[N12] Cu₆ZnO₈ [Fm-3m, No. 225], substitutional Al on the Zn site (Al_Zn), 1 in 4 (remark: doubtful: it includes the strain energy of another functional's geometry): substitution energy = -3.7 eV
[PBEsol] Sr₂Zn₄AlSn₃ [P-4m2, No. 115], substitutional La on the Sr site (La_Sr), 1 in 8: substitution energy = -0.4 eV
[r²SCAN] TaNb₂AlB₈ [P6/mmm, No. 191], substitutional C on the B site (C_B) (site 2 of 2), 1 in 32: substitution energy = 1.9 eV
[r²SCAN] Ir3PtGe4 [Pm], Ru substituting for Ir (site 1 of 3), 1 in 12: substitution energy = 0.4 eV
[r²SCAN] MgNi₂SbO₆ [R3, No. 146], substitutional Cd on the Ni site (Cd_Ni) (site 2 of 2), 1 in 8 (remark: doubtful): substitution energy = 0.4 eV
[LAK] Rh₃S₈ [R-3, No. 148], substitutional Se on the S site (Se_S) (4-fold site), 1 in 24 (remark: doubtful: it includes the strain energy of another functional's geometry): substitution energy = 0.2 eV
[HSE06] Sc3In2GaN6 [Pm], Cd substituting for Sc (site 3 of 3), 1 in 12 (remark: doubtful: it includes the strain energy of another functional's geometry): substitution energy = 6.9 eV
[LDA] VIr₃ [Pm-3m, No. 221], substitutional Ti on the vanadium site (Ti_V), 1 in 8 (remark: doubtful: it includes the strain energy of another functional's geometry): substitution energy = -1.1 eV
[PET-OMAD-S (machine-learned potential)] BaPd₆Sb₄ [P-6m2, No. 187], substitutional Sn on the Sb site (Sn_Sb) (9-fold site), 1 in 12: substitution energy = -0.2 eV
[LDA] RhCo₈S₈ [I4/mmm, No. 139], substitutional Mn on the Co site (Mn_Co), 1 in 16 (remark: doubtful: it includes the strain energy of another functional's geometry): substitution energy = 1.1 eV
[r²SCAN] In₆Sn [R-3, No. 148], substitutional Pb on the Sn site (Pb_Sn), 1 in 5 (remark: doubtful: it includes the strain energy of another functional's geometry): substitution energy = 0.0 eV
[PET-OMat-S (machine-learned potential)] Pt₂B [P6₃/mmc, No. 194], substitutional Ta on the Pt site (Ta_Pt), 1 in 16: substitution energy = -0.4 eV